First-principles data

formula	space group	system	functional	remark	result
one Cr atom on free-standing monolayer 1H-MoSe2 with a vacancy of one Mo and three of its Se neighbours (cut from the upper face)	-	-	RPBE on r2SCAN+rVV10 geometries	the same calculation in r2SCAN+rVV10 missed its lab check	binding energy at the global-minimum site with respect to the free atom, positive if bound 3.88 eV; E$_{TS}$ − E$_{free}$ atom for penetration through the sheet -2.72 eV; ΔE at the most stable site, relative to an adatom on the defect-free sheet -3.24 eV; energy at the through-sheet saddle point with respect to an adatom on the defect-free sheet -2.07 eV
one Ga atom on free-standing monolayer 1H-WS2 with one W vacancy	-	-	r2SCAN+rVV10	this method missed its lab check	binding energy at the global-minimum site with respect to the free atom, positive if bound 5.23 eV; lowest-energy-site energy with respect to bulk gallium -2.20 eV; ΔE at the most stable site, relative to an adatom on the defect-free sheet -4.27 eV
one sodium atom on free-standing graphene with a six-atom hole (one ring) whose 6 rim atoms are replaced by oxygen	-	-	RPBE on r2SCAN+rVV10 geometries	the same calculation in r2SCAN+rVV10 missed its lab check	binding energy at the global-minimum site with respect to the free atom, positive if bound 1.45 eV; ΔE at the most stable site, relative to an adatom on the defect-free sheet -1.01 eV
Al	Fm-3m	Ru-H pair (Ru on Al's site and interstitial H), 108-site supercell, 3.34 Å apart, sharing 3 host neighbours, H beside 6 Al	r2SCAN meta-GGA	not checked against measurements	pair binding energy (positive when binding is favorable) -0.051 eV
CuAl$_2$	No. 140	Ti-H pair (Ti on Al's site and interstitial H), θ phase structure, 96-site supercell	PBEsol on rescaled r2SCAN geometries	not checked against measurements; the interaction reaches far, so further shells and periodic images may matter	E$_b$ of the most stable configuration found (E$_b$ > 0 for attraction) 0.239 eV
one Mg atom on free-standing monolayer 1H-TaS2 with two S vacancies, one in each face and as close as they can be	-	-	RPBE on rev-vdW-DF2 geometries	the same calculation in r2SCAN+rVV10 missed its lab check	binding energy at the global-minimum site with respect to the free atom, positive if bound 2.02 eV; E$_{TS}$ − E$_{free}$ atom for penetration through the sheet 0.12 eV; ΔE at the most stable site, relative to an adatom on the defect-free sheet 0.03 eV; energy at the through-sheet saddle point with respect to an adatom on the defect-free sheet 2.17 eV
one Re atom on free-standing pristine monolayer 1T-PtSe2	-	-	r2SCAN+rVV10	this method missed its lab check; a second code binds it more weakly	binding energy at the global-minimum site with respect to the free atom, positive if bound 4.56 eV
isolated Zn atom on a suspended pristine 1T-SnS$_2$ monolayer	-	-	rev-vdW-DF2 on r2SCAN+rVV10 geometries	the same calculation in r2SCAN+rVV10 missed its lab check	binding energy at the global-minimum site with respect to the free atom, positive if bound 0.87 eV
Ir adatom on freestanding N-doped divacancy graphene with 4 N atoms substituted at the vacancy edge	-	-	RPBE on r2SCAN+rVV10 geometries	the same calculation in r2SCAN+rVV10 missed its lab check	binding energy at the global-minimum site with respect to the free atom, positive if bound 7.15 eV; ΔE at the most stable site, relative to an adatom on the defect-free sheet -6.50 eV
one In atom on free-standing monolayer 1H-MoSe2 with a vacancy of one Mo and three of its Se neighbours (cut from the upper face)	-	-	RPBE on r2SCAN+rVV10 geometries	the same calculation in r2SCAN+rVV10 missed its lab check	binding energy at the global-minimum site with respect to the free atom, positive if bound 1.80 eV; E$_{TS}$ − E$_{free}$ atom for penetration through the sheet -1.37 eV; ΔE at the most stable site, relative to an adatom on the defect-free sheet -1.32 eV; energy at the through-sheet saddle point with respect to an adatom on the defect-free sheet -0.89 eV
Mn adatom on freestanding N-doped divacancy graphene with 4 N atoms substituted at the vacancy edge	-	-	RPBE on r2SCAN+rVV10 geometries	the same calculation in r2SCAN+rVV10 missed its lab check	binding energy at the global-minimum site with respect to the free atom, positive if bound 5.72 eV; ΔE at the most stable site, relative to an adatom on the defect-free sheet -5.96 eV
one Ir atom on free-standing monolayer 1H-WSe2 with one W vacancy	-	-	RPBE on r2SCAN+rVV10 geometries	the same calculation in r2SCAN+rVV10 missed its lab check	binding energy at the global-minimum site with respect to the free atom, positive if bound 8.46 eV; E$_{TS}$ − E$_{free}$ atom for penetration through the sheet -4.29 eV; ΔE at the most stable site, relative to an adatom on the defect-free sheet -6.62 eV; energy at the through-sheet saddle point with respect to an adatom on the defect-free sheet -2.44 eV
one In atom on suspended single-layer h-BN with a double vacancy	-	-	RPBE on r2SCAN+rVV10 geometries	the same calculation in r2SCAN+rVV10 missed its lab check	binding energy at the global-minimum site with respect to the free atom, positive if bound 3.96 eV; E$_{TS}$ − E$_{free}$ atom for penetration through the sheet -3.30 eV; ΔE at the most stable site, relative to an adatom on the defect-free sheet -4.06 eV; energy at the through-sheet saddle point with respect to an adatom on the defect-free sheet -3.40 eV
single copper atom on free-standing graphene with a C monovacancy under a 2% biaxial tensile strain	-	-	HSE06+rVV10 on r2SCAN+rVV10 geometries	the same calculation in r2SCAN+rVV10 missed its lab check	binding energy at the global-minimum site with respect to the free atom, positive if bound 4.20 eV; E$_{TS}$ − E$_{free}$ atom for penetration through the sheet -2.92 eV; ΔE at the most stable site, relative to an adatom on the defect-free sheet -3.89 eV; energy at the through-sheet saddle point with respect to an adatom on the defect-free sheet -2.62 eV
Al single atom on a free-standing 1H-MoTe$_2$ monolayer with a single O-for-Te substitution in the top Te layer	-	-	HSE06+rVV10 on r2SCAN+rVV10 geometries	the same calculation in r2SCAN+rVV10 missed its lab check	binding energy at the global-minimum site with respect to the free atom, positive if bound 3.04 eV; E$_{TS}$ − E$_{free}$ atom for penetration through the sheet -0.47 eV; ΔE at the most stable site, relative to an adatom on the defect-free sheet -1.29 eV; energy at the through-sheet saddle point with respect to an adatom on the defect-free sheet 1.28 eV
Co	No. 225	Mn-Mn pair (Mn on Co's site), 108-site supercell, 3.52 Å apart, on lattice sites 3.51 Å apart, sharing 4 host neighbours, parallel moments	RPBE on rescaled r2SCAN geometries	the same calculation in r2SCAN missed its lab check on indium's pairs in Cu and Ag	pair binding energy (positive when binding is favorable) -0.026 eV
one Mo atom on unsupported monolayer 1H-MoS$_2$ with a 21.8° tilt boundary of pentagon-heptagon pairs, S-S bonded	-	-	HSE06+rVV10 on r2SCAN+rVV10 geometries	the same calculation in r2SCAN+rVV10 missed its lab check	binding energy at the global-minimum site with respect to the free atom, positive if bound 7.77 eV; ΔE at the most stable site, relative to an adatom on the defect-free sheet -6.56 eV
isolated Ti atom on a suspended pristine 1T-HfS$_2$ monolayer	-	-	RPBE on r2SCAN+rVV10 geometries	the same calculation in r2SCAN+rVV10 missed its lab check; may not be converged	binding energy at the global-minimum site with respect to the free atom, positive if bound 4.07 eV; E$_{TS}$ − E$_{free}$ atom for penetration through the sheet -1.11 eV
one Au atom on free-standing monolayer 1T-SnS2 with one S vacancy in the upper face	-	-	r2SCAN+rVV10	this method missed its lab check	binding energy at the global-minimum site with respect to the free atom, positive if bound 3.31 eV; E$_{TS}$ − E$_{free}$ atom for penetration through the sheet -1.73 eV; lowest-energy-site energy with respect to bulk gold 0.51 eV; energy relative to bulk Au at the transition state for passing through 2.08 eV; ΔE at the most stable site, relative to an adatom on the defect-free sheet -1.42 eV; energy at the through-sheet saddle point with respect to an adatom on the defect-free sheet 0.16 eV
Zr adatom on a free-standing h-BN monolayer with a 21.8° 5-7 grain boundary with B-B bonds	-	-	HSE06+rVV10 on r2SCAN+rVV10 geometries	the same calculation in r2SCAN+rVV10 missed its lab check	binding energy at the global-minimum site with respect to the free atom, positive if bound 2.15 eV; E$_{TS}$ − E$_{free}$ atom for penetration through the sheet 1.33 eV; ΔE at the most stable site, relative to an adatom on the defect-free sheet -1.04 eV; energy at the through-sheet saddle point with respect to an adatom on the defect-free sheet 2.44 eV
one Cr atom on free-standing monolayer 1H-MoS2 with O in place of one S of the upper face	-	-	HSE06+rVV10 on r2SCAN+rVV10 geometries	the same calculation in r2SCAN+rVV10 missed its lab check	binding energy at the global-minimum site with respect to the free atom, positive if bound 1.48 eV; ΔE at the most stable site, relative to an adatom on the defect-free sheet -0.26 eV
Cu	Fm-3m	Mg-H pair (Mg on Cu's site and interstitial H), 108-site supercell, 3.09 Å apart, sharing 3 host neighbours, H beside 6 Cu	PBEsol on rescaled r2SCAN geometries	not checked against measurements	pair binding energy (positive when binding is favorable) 0.012 eV
isolated Mn atom on defective free-standing ML 1H-WSe$_2$ (one V_Se, upper Se sublayer)	-	-	HSE06+rVV10 on r2SCAN+rVV10 geometries	the same calculation in r2SCAN+rVV10 missed its lab check	binding energy at the global-minimum site with respect to the free atom, positive if bound 3.01 eV; E$_{TS}$ − E$_{free}$ atom for penetration through the sheet 1.47 eV; ΔE at the most stable site, relative to an adatom on the defect-free sheet -2.74 eV; energy at the through-sheet saddle point with respect to an adatom on the defect-free sheet 1.74 eV
Ti adatom on freestanding h-BN monolayer with a B vacancy, biaxially stretched by 6%	-	-	HSE06+rVV10 on r2SCAN+rVV10 geometries	the same calculation in r2SCAN+rVV10 missed its lab check	binding energy at the global-minimum site with respect to the free atom, positive if bound 12.10 eV; E$_{TS}$ − E$_{free}$ atom for penetration through the sheet -11.95 eV